First-principles data

Calculations on tetragonal BaNa2GeTe4 in I-42m with r2SCAN+rVV10 yield a formation enthalpy of -1.00 eV per atom.
With r²SCAN, we obtain for tetragonal Ba-Ni-Au compound BaNi4Au8 in I4/mmm a formation enthalpy of -0.11 eV per atom.